DFT results

| Formula | Space group | Method | E_form [eV/atom] |
|---|---|---|---|
| Ag4Hg3Sn2Se9 (silver mercury tin selenide) | #1 | r2SCAN+rVV10 | -0.25 |
| Ba6SnSbN2 | P-6m2 | r²SCAN | -0.90 |